r2SCAN meta-GGA predicts that ZnTe (F-43m) with 6.25% of the Zn atoms replaced by Li (1.1×10²¹ cm⁻³) (ordered neutral dopants, lattice constants fixed at pristine r2SCAN+rVV10 values) (remark: not checked against measurements) has a difference in Fermi level depth in the valence band (with SOC minus without, undoped host, rigid bands, equal hole count) of 0.173 eV. r2SCAN meta-GGA gives InAlP2 (P-4m2) with Zn on 12.5% of the In sites (1.4×10²¹ cm⁻³) (ordered alloy, periodic array of neutral dopants, at the undoped r2SCAN lattice) (remark: not checked against measurements) a difference in Fermi level depth in the valence band (with SOC minus without, undoped host, rigid bands, equal hole count) of 0.026 eV. r2SCAN meta-GGA gives CdTe (F-43m) at a substitutional Br doping level of 4.5×10²⁰ cm⁻³ (Te-site dopant fraction x = 3.12%) (ordered neutral dopants, lattice constants fixed at pristine r2SCAN+rVV10 values) (remark: not checked against measurements) a Δ<sub>SOC</sub>(E<sub>F</sub> − E<sub>C</sub>) for the undoped host with rigid bands at the same electron concentration n of 0.006 eV.